First-principles data

InGa2AlAs4 (Pmm2), +0.8% biaxial strain in the (001) plane / DFT (r2SCAN) / calculated min. direct gap: 0.912 eV